- Ni5Ga2Ge (space group I4/mmm): r2SCAN meta-GGA mean Bader charge (Ni) -0.15 e, mean Bader charge (Ga) 0.31 e, mean Bader charge (Ge) 0.15 e
- Pd4TlSb2As (space group Imm2), recoil-free γ-ray resonance absorption by antimony-121: r2SCAN meta-GGA isomer shift against InSb (Sb) -0.43 mm/s, quadrupole coupling (Sb) -1.61 mm/s, field gradient Vzz (Sb) 3.66 ×10²¹ V/m², field gradient's asymmetry (Sb) 0.49
- Ca2NiWO6 (space group P21/c): r2SCAN+U shifted to the HSE06 gap refractive index at 589 nm (at 5° from c) 2.19, refractive index at 589 nm (nearly perpendicular to the bc plane) 2.20, refractive index at 589 nm (along b) 2.21
- Gd2Zr2O7 (space group P21/c): r2SCAN meta-GGA electron density of states mass 5.2 m_e, effective density of conduction states at 300 K 3e+20 per cm³, distance to the next conduction band of its spin 0.00 eV, distance to the conduction bottom of the other spin 0.06 eV, hole mass 10 m_e, hole density of states mass 10 m_e
- Pd8In2As (space group P4/mmm): r2SCAN meta-GGA resistivity times mean free path along worst axis 26.7 ×10⁻¹⁶ Ω m²
- Hf5Sn3Ge (space group P63/mcm): r2SCAN meta-GGA interband ε2 (0.5 eV) 37, interband ε2 (0.75 eV) 27, interband ε2 (1 eV) 24, interband ε2 (1.25 eV) 22, interband ε2 (1.5 eV) 19, interband ε2 (2 eV) 21
- La8Ga2Al (space group C2/m): r2SCAN meta-GGA electrons per atom (filled shells, Ga 4p) 2.1, band centre from the Fermi level (filled shells, Ga 4p) -1.30 eV, electrons per atom (filled shells, Al 3p) 2.1, band centre from the Fermi level (filled shells, Al 3p) -1.30 eV
- TlSc(CO3)2 (space group C2/c): r2SCAN meta-GGA electrons per atom (filled shells, Tl 6s) 1.9, band centre from the valence band top (filled shells, Tl 6s) -2.13 eV, electrons per atom (filled shells, Tl 6p) 0.5, band centre from the valence band top (filled shells, Tl 6p) -3.35 eV, electrons per atom (filled shells, Sc 3d) 1.1, band centre from the valence band top (filled shells, Sc 3d) -3.98 eV
- TlAgInBr5 (space group C2/c): r2SCAN+rVV10 mean Bader charge (Tl) 0.72 e, mean Bader charge (Ag) 0.51 e, mean Bader charge (In) 1.44 e, mean Bader charge (Br) -0.54 e
- lanthanum oxyorthosilicate (space group C2/c): r2SCAN meta-GGA mean Bader basin volume (La) 20.2 Å³, mean Bader basin volume (Si) 2.9 Å³, mean Bader basin volume (O) 17.3 Å³
- NdPt2Ge2 (space group I4/mmm): r2SCAN meta-GGA interband ε2 (3 eV) 10, interband ε2 (5 eV) 9.0
- rubidium lead tribromide (space group Cmcm): r2SCAN shifted to the HSE06 gap with spin–orbit coupling onset of direct absorption at 1 per μm 2.88 eV, calculated onset above band gap 0.13 eV, onset of direct absorption at 10 per μm 3.24 eV, direct absorption at 589 nm 0.00 per μm, efficiency of an ideal solar cell 0.5 μm thick by direct absorption 5.7 %
- V7Ru (space group Im-3m): r2SCAN meta-GGA mean Bader charge (V) 0.27 e, mean Bader charge (Ru) -1.88 e
- Cu4MnSe4 (space group I-42m): r2SCAN meta-GGA volume 19 Å³/atom
- TaW2 (space group Fmmm): r2SCAN meta-GGA states at the Fermi level 0.41 per eV per atom
- FePd3Pt12 (space group P4/mmm): r2SCAN meta-GGA mean Bader basin volume (Fe) 9.3 Å³, mean Bader basin volume (Pd) 13.5 Å³, mean Bader basin volume (Pt) 15.9 Å³